Relaxed structures from a DFT study of interstitial O near the interface of amorphous Al2O3 on β-Ga2O3(-201)

They can include metastable forms and reference structures, such as a clean host or a free molecule. Learned potentials proposed many of the starting structures, and made any amorphous part.

A periodic cell (Al96Ga120O325, charge -1, net moment 1 μB), relaxed in HSE06:
541
Lattice="10.9108 10.5813 0 -10.2616 10.5813 0 0 0 25.3893" pbc="T T T"
Al 0.482 9.916 0.045
Al 0.777 20.481 0.017
Ga -4.625 8.678 0.116
Ga 5.957 8.67 0.107
Ga 3.659 6.644 0.214
Ga 3.989 17.226 0.194
Ga -0.719 2.229 0.354
Ga 1.671 4.224 0.431
Ga 8.147 10.708 0.414
Ga -0.386 12.836 0.355
Ga 2.009 14.818 0.398
Ga -2.412 10.714 0.506
O 3.358 4.84 0.827
O -5.149 6.937 0.774
O 5.434 6.927 0.769
O 3.691 15.429 0.816
O 7.594 9.061 1.026
O 0.974 2.656 1.078
O 0.384 5.504 1.076
O -2.996 9.066 1.051
O -5.844 9.934 1.123
O 4.76 9.942 1.105
O 1.311 13.26 1.082
O 0.715 16.089 1.067
O -2.201 6.123 1.171
O -0.655 11.044 1.21
O 9.909 11.026 1.171
O -6.401 12.472 1.246
O 4.203 12.478 1.237
O -4.07 14.573 1.169
O 6.524 14.588 1.166
O -1.884 16.697 1.171
O 2.61 7.678 1.302
O -0.095 8.481 1.336
O -8.751 10.406 1.314
O 1.852 10.414 1.33
O -3.635 11.989 1.3
O 6.977 12.004 1.267
O 2.93 18.251 1.286
O 0.217 19.055 1.314
O -1.78 3.369 1.413
O -1.448 13.946 1.445
Ga -4.144 5.881 2.01
Ga -3.82 16.459 2.013
Ga -5.938 14.333 2.09
Ga 4.656 14.337 2.075
Ga -1.899 8.009 2.193
Ga -7.385 9.256 2.163
Ga 3.218 9.268 2.164
Ga -8.196 12.171 2.23
Ga 2.396 12.181 2.225
Ga 1.356 17.747 2.234
Ga -1.58 18.596 2.181
Ga 1.036 7.18 2.258
Ga -5.21 11.361 2.426
Ga 5.39 11.367 2.41
Ga -1.211 4.935 2.472
Ga -3.005 13.472 2.494
Ga 7.589 13.474 2.483
Ga -0.892 15.514 2.484
Ga 0.259 10.099 2.647
Ga 0.576 20.676 2.618
O 4.925 5.308 3.117
O 7.107 7.356 3.144
O 5.254 15.886 3.117
O 2.748 3.204 3.162
O -3.478 7.351 3.152
O 3.088 13.783 3.162
O -0.699 6.707 3.27
O -6.959 10.962 3.307
O 3.641 10.963 3.298
O -4.775 13.103 3.346
O 5.827 13.098 3.334
O -0.376 17.286 3.26
O -2.92 4.627 3.362
O 2.068 6.024 3.439
O -6.306 8.176 3.422
O 4.285 8.181 3.423
O 1.483 8.826 3.426
O 9.249 9.442 3.444
O -2.607 15.212 3.368
O 2.391 16.601 3.43
O 1.805 19.403 3.407
O 0.612 1.068 3.475
O -1.341 9.445 3.455
O -4.142 10.246 3.524
O 6.452 10.249 3.508
O 0.949 11.657 3.488
O -0.07 3.921 3.571
O -1.947 12.337 3.615
O 8.646 12.339 3.602
O 0.255 14.503 3.579
Ga 3.779 6.492 3.959
Ga -4.608 8.525 4.016
Ga 5.984 8.531 4.012
Ga 4.102 17.067 3.952
Ga -0.582 2.257 4.149
Ga 1.651 4.351 4.073
Ga -0.26 12.838 4.149
Ga 1.981 14.928 4.064
Ga -2.479 10.674 4.167
Ga 8.115 10.676 4.152
Ga -0.828 6.881 5.141
Ga -0.502 17.459 5.131
Ga -3.021 4.766 5.209
Ga -7.067 11.102 5.162
Ga 3.523 11.101 5.154
Ga -4.885 13.228 5.204
Ga 5.708 13.225 5.191
Ga -2.701 15.347 5.215
Ga 1.71 19.533 5.246
Ga 1.386 8.952 5.265
O -1.318 5.206 5.729
O 0.853 7.277 5.747
O -7.517 9.43 5.747
O -5.367 11.54 5.721
O 5.224 11.538 5.712
O 7.403 13.662 5.747
O -0.995 15.786 5.724
O 1.179 17.858 5.734
O 3.074 9.432 5.751
O -3.188 13.662 5.754
O 1.499 4.487 5.938
O 3.672 6.603 5.867
O -4.718 8.703 5.9
O 5.87 8.704 5.895
O 4.561 14.418 5.949
O 1.828 15.064 5.93
O 4 17.181 5.86
O -0.709 2.389 5.997
O -4.164 5.958 5.959
O -1.968 8.054 5.965
O 0.213 10.163 5.998
O -2.573 10.836 6.006
O 8.018 10.835 5.992
O -8.194 12.296 5.974
O 2.396 12.291 5.974
O -0.386 12.968 5.998
O -6.033 14.422 5.957
O -3.846 16.54 5.959
O -1.644 18.632 5.953
O 0.541 20.745 5.987
Ga -6.481 8.353 6.938
Ga 4.105 8.354 6.943
Ga 5.183 15.965 6.944
Ga 2.232 16.814 6.949
Ga 0.507 1.137 6.988
Ga 2.681 3.256 6.982
Ga -0.293 4.147 6.991
Ga 4.855 5.386 6.952
Ga 1.903 6.236 6.963
Ga -3.528 7.492 6.966
Ga 7.058 7.492 6.96
Ga -1.35 9.592 7
Ga 9.238 9.59 6.984
Ga -4.328 10.486 6.98
Ga 6.261 10.485 6.97
Ga 0.833 11.719 6.991
Ga -2.153 12.612 7.019
Ga 8.436 12.612 7.011
Ga 3.011 13.835 6.973
Ga 0.033 14.725 6.983
O 2.853 18.368 7.941
O 0.92 2.912 7.998
O -1.855 3.58 8.006
O 3.107 5.035 7.995
O 0.348 5.669 8.003
O -5.304 7.133 7.977
O 5.28 7.133 7.979
O 2.527 7.79 7.95
O -3.126 9.238 7.998
O 7.464 9.235 7.987
O -5.873 9.899 7.97
O 4.72 9.898 7.969
O -0.944 11.367 8.01
O 9.645 11.367 8.002
O -3.718 12.036 8.001
O 6.874 12.032 7.992
O 1.247 13.49 7.991
O -1.532 14.164 8.002
O 3.437 15.613 7.981
O 0.675 16.248 7.988
O -2.492 6.43 8.222
O -0.306 8.527 8.227
O 1.876 10.647 8.218
O -8.712 10.65 8.214
O -6.533 12.777 8.212
O 4.058 12.774 8.204
O -4.364 14.906 8.216
O 6.227 14.905 8.21
O -2.17 17.008 8.213
O 0.018 19.109 8.212
Ga -3.004 4.769 8.805
Ga -0.802 6.857 8.803
Ga 1.39 8.968 8.781
Ga -7.017 11.094 8.764
Ga 3.572 11.092 8.759
Ga -4.855 13.235 8.796
Ga 5.736 13.232 8.784
Ga -2.68 15.349 8.805
Ga -0.477 17.436 8.782
Ga 1.714 19.548 8.765
Ga -5.401 7.27 9.846
Ga 5.181 7.264 9.848
Ga 0.797 3.061 9.859
Ga 2.987 5.17 9.867
Ga -3.227 9.38 9.864
Ga 7.36 9.373 9.852
Ga -1.056 11.505 9.87
Ga 9.531 11.505 9.86
Ga 1.126 13.637 9.852
Ga 3.32 15.749 9.852
O 0.317 1.372 10.396
O 2.498 3.485 10.4
O 4.681 5.598 10.43
O -3.711 7.7 10.419
O 6.874 7.695 10.41
O -1.535 9.819 10.411
O 9.052 9.82 10.399
O 0.646 11.949 10.394
O 2.831 14.063 10.382
O 5.013 16.182 10.418
O -0.358 4.255 10.639
O 4.019 8.447 10.625
O -6.564 8.459 10.613
O 1.272 9.1 10.637
O -4.39 10.589 10.613
O 6.202 10.58 10.606
O -7.13 11.232 10.62
O 3.463 11.225 10.616
O -2.217 12.707 10.631
O 8.376 12.706 10.631
O 5.638 13.362 10.644
O -0.039 14.83 10.618
O 2.167 16.941 10.646
O -0.581 17.587 10.644
O 1.595 19.689 10.621
O -3.099 4.907 10.67
O 1.839 6.355 10.681
O -0.903 7.007 10.668
O -4.961 13.366 10.656
O -2.782 15.485 10.668
Ga -5.934 10.003 11.627
Ga 4.655 9.997 11.623
Ga -8.898 10.88 11.621
Ga 1.691 10.878 11.627
Ga 6.818 12.121 11.641
Ga 3.874 13.01 11.647
Ga -1.912 3.672 11.658
Ga 0.267 5.785 11.699
Ga -2.684 6.655 11.718
Ga 2.466 7.893 11.679
Ga -0.49 8.755 11.677
Ga -3.772 12.128 11.653
Ga -6.722 13.012 11.663
Ga -1.589 14.254 11.655
Ga -4.556 15.128 11.715
Ga 6.04 15.131 11.704
Ga 0.59 16.367 11.661
Ga -2.364 17.23 11.705
Ga 2.79 18.476 11.652
Ga -0.166 19.336 11.655
O 0.126 10.314 12.611
O -8.276 12.416 12.621
O 2.319 12.421 12.602
O 4.46 14.566 12.63
O -1.729 18.78 12.643
O 0.448 20.893 12.608
O -4.256 6.095 12.69
O -2.056 8.204 12.664
O -7.702 9.635 12.659
O 2.892 9.632 12.668
O -5.53 11.776 12.712
O 5.074 11.774 12.698
O -3.331 13.899 12.736
O 7.269 13.907 12.733
O -6.136 14.566 12.658
O -1.133 16.025 12.749
O -3.935 16.674 12.689
O -0.865 2.596 12.826
O -1.453 5.448 12.775
O 0.695 7.572 12.809
O -4.892 8.935 12.834
O 5.696 8.929 12.829
O -2.732 11.044 12.829
O 7.858 11.042 12.826
O -0.539 13.172 12.816
O 1.635 15.283 12.808
O 1.021 18.151 12.764
O 1.304 4.7 12.863
O 3.804 17.452 12.925
O 3.472 6.867 12.963
Ga 9.551 11.5 13.347
Ga 0.825 3.019 13.389
Ga -3.213 9.379 13.431
Ga 7.378 9.371 13.416
Ga -1.035 11.498 13.356
Ga 1.154 13.611 13.357
Ga 3.296 15.756 13.422
Ga 2.971 5.173 13.468
Ga -5.417 7.295 13.463
Ga 5.173 7.293 13.471
Al -7.784 9.761 14.43
Al 2.815 9.771 14.441
Al -5.592 11.818 14.52
Al 5.02 11.826 14.503
Al -3.366 13.982 14.544
Al 7.235 13.996 14.537
Al -1.421 5.535 14.601
Al 0.583 7.696 14.636
Al -1.106 16.115 14.575
Al 0.896 18.263 14.582
O -6.131 10.178 14.932
O 4.474 10.191 14.931
O -3.966 12.356 14.98
O 6.647 12.369 14.978
O -1.699 14.494 15.02
O -2.014 3.911 15.06
O 0.211 6.02 15.126
O -8.953 10.857 15.132
O 1.647 10.894 15.094
O 0.53 16.598 15.07
O 2.496 18.849 15.145
O 0.739 2.923 15.209
O 2.173 8.303 15.196
O -1.18 11.558 15.178
O 9.424 11.581 15.179
O 1.095 13.555 15.178
O -4.582 15.139 15.215
O 6.019 15.154 15.202
O 3.217 15.669 15.218
O 2.887 5.074 15.274
O -2.544 6.713 15.322
O -5.228 7.404 15.302
O 5.358 7.402 15.308
O -3.306 9.513 15.269
O 7.283 9.515 15.251
O 3.886 12.953 15.298
O -2.232 17.288 15.3
O -6.73 12.921 15.364
O -0.266 19.368 15.39
O -0.569 8.8 15.463
Al -4.124 6.112 15.927
Al 2.224 12.352 15.936
Al -3.804 16.687 15.931
Al -8.401 12.317 16.005
Al -2.934 11.301 16.121
Al 7.646 11.287 16.112
Al -6.186 14.512 16.113
Al 4.412 14.535 16.083
Al -0.93 2.764 16.2
Al -5.012 9.081 16.165
Al 5.582 9.084 16.167
Al -0.035 10.421 16.215
Al 10.507 10.382 16.172
Al -0.614 13.389 16.176
Al 8.474 8.308 16.425
Al 1.7 15.772 16.414
Al 1.384 5.226 16.467
Al -2.111 8.336 16.455
Al 2.319 8.443 17.023
O 5.998 10.744 17.044
O -2.312 12.909 16.971
O 8.307 12.878 17.027
Al 2.658 18.921 16.954
O 0.117 1.406 17.118
O -4.628 10.725 17.055
O 0.405 12.047 17.054
O 0.198 14.842 17.115
O -0.074 4.206 17.179
O -6.639 9.067 17.248
O 8.73 10.232 17.236
O -3.838 8.081 17.339
O 6.76 8.099 17.326
O 3.978 9.098 17.261
O -1.896 10.248 17.28
O 1.826 17.396 17.323
O 2.672 4.242 17.448
O -3.641 5.26 17.382
O 1.491 6.875 17.354
O 3.065 14.855 17.374
O -3.311 15.861 17.391
O 1.377 20.083 17.431
O 1.11 9.668 17.485
O -7.652 11.644 17.547
O 2.997 11.704 17.469
O -1.279 7.208 17.733
O -5.157 14.128 17.67
O 5.444 14.094 17.658
O -0.94 17.788 17.69
Al -6.172 10.731 17.911
Al 4.44 10.769 17.888
Al -3.259 13.997 18.062
Al 7.303 13.983 18.071
Al -9.18 11.035 18.278
Al 1.449 11.372 18.335
Al -1.974 16.48 18.348
Al -2.369 5.937 18.359
Al 3.826 4.124 18.74
Al 0.325 7.408 18.724
Al 4.142 14.659 18.73
Al 0.653 17.96 18.694
Al 8.107 11.089 18.829
Al -0.356 4.098 18.906
Al -2.523 11.052 18.872
Al 0.043 14.577 18.881
O -1.755 14.787 18.9
O -2.106 4.249 18.96
O 1.582 13.402 18.958
Al -3.987 8.218 19.116
Al 6.646 8.223 19.103
O -3.643 12.482 19.136
O 6.967 12.489 19.16
O 0.418 16.293 19.524
O 0.127 5.732 19.566
O 2.118 7.95 19.622
O 4.701 11.013 19.646
O 2.425 18.465 19.618
O 4.157 5.558 19.698
O -3.123 6.762 19.724
O -5.688 8.304 19.706
O 4.944 8.304 19.722
O -3.086 9.569 19.744
O 7.546 9.598 19.704
O -5.899 11.002 19.668
O 4.515 16.113 19.667
O -2.741 17.346 19.703
O 0.461 2.856 19.85
O -0.277 8.586 19.931
O -9.105 10.748 19.944
O 9.453 11.245 19.903
O 0.043 19.152 19.908
O 1.386 10.855 19.961
O -1.235 11.217 20.006
O -6.772 13.503 19.995
Al 3.599 7.18 20.14
O 3.906 13.514 20.063
Al 3.916 17.711 20.119
Al -5.035 12.631 20.276
Al 5.564 12.658 20.292
O 0.228 13.617 20.413
Al 2.191 13.57 20.681
Al 1.938 3.037 20.811
Al 1.234 9.197 20.783
Al -6.196 9.676 20.779
Al 4.434 9.702 20.769
Al 1.55 19.668 20.817
Al -0.071 1.251 20.903
Al -1.547 9.547 20.895
Al 9.058 9.573 20.862
Al 0.128 11.854 21.018
O -4.462 14.279 20.989
O 6.204 14.295 21.008
Al 0.314 5.773 21.32
Al 5.354 15.845 21.342
Al 0.637 16.289 21.274
Al 5.019 5.284 21.356
Al -2.614 6.442 21.396
Al -2.27 17.046 21.386
O 2.033 15.195 21.594
O 1.66 4.614 21.671
O 2.914 9.442 21.731
O -1.36 5.185 21.833
O -6.508 6.831 21.802
O 4.079 6.852 21.823
O -7.698 9.396 21.754
O -1.929 7.963 21.913
O 1.863 12.397 21.941
O -1.05 15.782 21.87
O -1.623 18.588 21.914
O 0.337 20.793 21.915
O 1.562 1.799 21.95
O 0.908 7.245 22.016
O -0.009 10.2 21.964
O -4.825 12.027 21.973
O 5.752 12.043 21.98
O 1.196 17.807 21.978
O -4.19 6.224 22.085
O 6.401 6.233 22.059
O -5.091 9.293 22.089
O 5.531 9.312 22.086
O -1.095 2.18 22.25
O 8.144 10.507 22.332
O -2.467 10.387 22.436
O -0.887 12.694 22.393
O 4.281 4.39 22.78
Al -5.123 7.616 22.823
Al 5.479 7.635 22.817
Al -4.138 10.601 22.773
Al 6.484 10.633 22.752
Al -4.667 13.688 22.774
Al 5.945 13.705 22.773
O 4.631 14.973 22.783
Al -1.701 3.705 22.914
Al -1.407 14.286 22.931
Al 2.966 15.292 23.11
Al 2.635 4.738 23.17
Al 9.586 11.194 23.213
Al -1.035 11.149 23.302
O -3.388 3.682 23.525
Al -7.507 9.371 23.542
Al 3.097 9.396 23.528
O -3.1 14.253 23.532
Al -1.982 8.316 23.645
Al 2.042 12.281 23.65
Al 1.717 1.695 23.673
Al 0.963 7.348 23.731
Al 1.282 17.894 23.699
Al -1.644 18.855 23.657
O -3.685 7.963 23.983
O 6.909 7.952 23.983
O 2.046 3.382 24.148
O -7.242 11.076 24.1
O 3.368 11.096 24.09
O 2.368 13.966 24.129
O 2.185 6.105 24.232
O -0.74 7.04 24.244
O -6.349 8.118 24.183
O 4.262 8.153 24.182
O 2.496 16.655 24.195
O -0.417 17.598 24.241
O 1.829 19.479 24.246
O 1.533 8.925 24.263
O 0.228 0.995 24.359
O -0.836 4.139 24.416
O 9.408 9.7 24.404
O 0.563 11.581 24.393
O -5.022 12.958 24.415
O 5.597 12.976 24.415
O -0.538 14.697 24.441
O -1.156 9.687 24.469
O -4.461 10.46 24.514
O 6.189 10.481 24.506
O -2.038 12.206 24.749
O 8.582 12.228 24.685
Al 4.799 11.536 25.136
Al -5.816 11.518 25.153
Al -3.478 13.413 25.166
Al 7.14 13.435 25.161
Al -1.013 5.656 25.294
Al -0.692 16.224 25.304
